Calculated properties

## triclinic CrW2O9 (P-1)
r2SCAN+rVV10 results
shear modulus: 32 GPa
Young's modulus: 77 GPa

## orthorhombic Cd3Be12PoTe14 (Imm2)
r2SCAN results
shear modulus: 33 GPa
Young's modulus: 82 GPa